Within PBEsol, amorphous Al2Ca (melt-quenched) (remark: a learned potential made the glass) is found to have a minimum Ca–Ca interatomic distance of 3.27 angstrom, a d_min(Ca–Al) of 2.82 angstrom and a minimum Al–Al interatomic distance of 2.53 angstrom.